Simulation summary

compound  space group  theory  ΔE_mix vs. P1 Cu2ZnSiTe4 and P1 Cu2ZnSiSe4 [meV atom⁻¹]
triclinic ordered Cu2ZnSiTe0.5Se3.5  P1  HSE06  7.630